Computed values

1. LiTlHg2I6 (R-3): r2SCAN+rVV10 electric field gradient Vzz at Hg 51.6 ×10²¹ V/m², EFG asymmetry parameter η at the Hg site 0.00, modulus of the mercury nuclear quadrupole coupling e²Qq/h 483 MHz
2. pentlandite-type PdCo8S8: r²SCAN (remark: The state that began with all its spins parallel has lost its moments, and lies 3.9 meV per spin above this order in r2SCAN, which is far less than parallel spins do in the model. So its spins don't follow the model, and none of these values can be relied on) θCW -451 K
3. PtPd2Ni (P4mm): r²SCAN electric field gradient Vzz at Pt 1.26 ×10²¹ V/m², EFG asymmetry parameter η at the Pt site 0.00
4. Al4PdIrCa2 (Amm2): r²SCAN electric field gradient Vzz at Ir 19.8 ×10²¹ V/m², EFG asymmetry parameter η at the Ir site 0.10, modulus of the iridium nuclear quadrupole coupling e²Qq/h 391 MHz, position of the highest-frequency peak in the iridium NQR spectrum 196 MHz